With HISS, we obtain for silicon-site iron in 4H-silicon carbide (P63mc) (at the h site of Si, total magnetic moment 5 μ_B for q = -1 and 4 μ_B for q = -2) (remark: such values missed their lab check) a spectral width of the emission at T = 0 K (h⁺ capture, initial q = -2) of 0.41 eV.
With DD-r2SCAN, we obtain for Bi on Si's site next to interstitial Cl in diamond cubic Si (Fd-3m) (net spin 1 μB at charge +1 and 0 μB at charge 0) (remark: it has rearranged away from the named sites; one charge is never the lowest (negative U); the pair isn't bound at some charges; such values missed their lab check) an emission bandwidth at 0 K for electron capture by a center of charge +1 of 0.07 eV and a spectral width of the emission at T = 0 K (h⁺ capture, initial q = 0) of 0.07 eV.